First-principles data

r2SCAN meta-GGA gives NaScF4 (sodium scandium tetrafluoride) (space group #144) a calculated non-polar reference's band gap of 6.79 eV. r2SCAN meta-GGA gives GaNOZn (space group #26) a calculated non-polar reference's band gap of 1.03 eV. r2SCAN meta-GGA gives SmZrF7 (space group P21) (remark: 4f levels left out) a calculated non-polar reference's band gap of 6.80 eV. r2SCAN meta-GGA gives Pb5ZrTi4O15 (PZT 20/80) (space group #35) a calculated non-polar reference's band gap of 2.17 eV. r²SCAN+U gives Sr2YMnO5 (space group Cmc21) a calculated non-polar reference's band gap of 0.91 eV. r²SCAN+U gives CaCr2LaO6 (space group #31) a calculated non-polar reference's band gap of 0.16 eV. r²SCAN+U gives Ti4Ge(PO4)6 (space group R3) a calculated non-polar reference's band gap of 3.28 eV. r2SCAN meta-GGA predicts that Ca3O12SrTi4 (space group #6) has a calculated non-polar reference's band gap of 2.33 eV. r²SCAN+U gives AsMg2MnO6 (space group #1) a calculated non-polar reference's band gap of 1.82 eV. r2SCAN meta-GGA gives Nb12MoO33 (space group P1) a calculated non-polar reference's band gap of 0.92 eV. r²SCAN+U gives Mg2NbMoO6 (space group R3) a calculated non-polar reference's band gap of 2.37 eV. r²SCAN+rVV10 gives GaNOSn (space group #29) a calculated non-polar reference's band gap of 2.15 eV. r²SCAN+rVV10 predicts that AgBi2S6Sb (space group #146) has a calculated non-polar reference's band gap of 1.06 eV. r2SCAN meta-GGA gives tetracalcium phosphate (TTCP) a calculated non-polar reference's band gap of 5.20 eV. r2SCAN meta-GGA gives low-temperature lithium arsenate a calculated non-polar reference's band gap of 3.60 eV. r2SCAN meta-GGA predicts that LiNbO3-type magnesium titanate has a calculated non-polar reference's band gap of 2.83 eV.